First-principles data

4H-SiC, (O$_{\mathrm{C}}$–O$_{\mathrm{C}}$) defect complex, 4H polytype, +2 charge state, C1 symmetry; RPBE at r²SCAN's lattice; avg. O–Si separation (3 Si neighbours, O of the defect nearer to its closest Si) 1.817 Å; average O–Si bond length (3 bonds) for the defect O atom farther from its nearest Si 1.867 Å